Simulation summary

| Formula | Symmetry | Case | Method | Result |
|---|---|---|---|---|
| orthorhombic Cr2Zr2TiO12 | Pbcn | - | DFT (r2SCAN) | crystal density 3.01 g/cc; energy above the convex hull of competing phases 44 meV/atom; cohesive energy 6.03 eV per atom |
| Pd2Ag4Sn | Cmmm | (151) surface | r2SCAN+rVV10 | surface energy per unit area 1.3 J m-2 |